DFT results

1. SnI2 (tin(II) iodide) [C2/m, monoclinic]: r²SCAN+rVV10 in-plane effective electron mass m*e,∥ 0.35 m0, electron effective mass for density of states calculations 0.45 m0, conduction band effective density of states Nc at 300 K 7.6e+18 per cm³, energy separation between the two lowest conduction bands 0.38 eV, mh 0.71 m0, mh* (∥ layers) 0.64 m0
2. LaCo3CuC [P6/mmm]: r²SCAN elastic stiffness C11 273 GPa, elastic stiffness C12 120 GPa, elastic stiffness C13 72.7 GPa, elastic stiffness C33 298 GPa, elastic stiffness C44 60.2 GPa
3. Cs2CuAs [Cmcm]: r²SCAN+rVV10 shifted to the HSE06 gap na(589 nm) 2.66, refractive index for 589 nm light polarised parallel to the b-axis 3.22, nc(589 nm) 3.39
4. La2GaSi [P21/m, monoclinic]: r²SCAN calculated band-gap energy 0.0 eV